Calculated properties

At the r²SCAN+rVV10 level, Mn2GeCl6 (C2/m, #12) (moments aligned in the same direction) shows a magnetization M of 1.11 Bohr magnetons per atom.
At the hybrid DFT (HSE06) level, Ni7Ag2 (P-62m) (remark: doubtful: the cell isn't fully relaxed) shows a calculated band gap of 0.00 eV.
According to MACE-MPA-0 (machine-learned potential), Ba2PdNiSb2 (P-6m2) (+2.4% biaxial strain in the (0001) plane) has an E(ε) − E(0) of 12.68 meV atom⁻¹ and a mean in-plane stress (negative in compression) of 2.749 GPa.
According to TASK, NbRu5CoAl5 (I-4m2) (at 9 GPa) has an average DOS within approximately ±0.4 eV of the Fermi level of 0.471 states/eV per atom.